DFT results

1. reaction Ta(N(CH3)2)4(NH3)* → Ta(N(CH3)2)4* + NH3* on N-terminated ε-TaN(10-11): rev-vdW-DF2 Ta-N distance in the transition state (breaking bond) 2.72 Å, magnitude of the transition state's imaginary frequency (rigid slab) 94 cm-1, net Bader charge on the adsorbate in the transition state 0.14 e, zero-point correction to the forward barrier -0.06 eV